First-principles data

PBEsol gives Sr₂PtAuZn₂Si₄ (C222, No. 21) an E_form of -0.58 eV/atom.
MACE-MPA-0 (machine-learned potential) gives MgIrPtZn (F4̄3m, No. 216) an E_form of -0.46 eV/atom.
r2SCAN gives monoclinic copper germanium sulphide an E_form of -0.43 eV/atom. When it is measured, the formation enthalpy is -213.7 kJ/mol (298 K, EMF).
optB88-vdW gives Y₃ZnCu₂ (P4/mmm, No. 123) an E_form of -0.34 eV/atom.